Task: estimate the HSE06 hybrid DFT result for the Ta-V-Fe-Ir compound Ta2V4FeIr (Pm) (uniaxial strain ε = -0.5% along [010]).
Answer: calculated E_g 0.00 eV

Task: estimate the r2SCAN meta-GGA result for ordered Sn0.5Si4.5C (P3m1).
Answer: calculated E_g 0.00 eV